α-Sb2O3, -0.5% biaxial strain in the (001) plane by r2SCAN+D3(BJ) (remark: doubtful) => mh* (harmonic average over directions) 1.950 m_e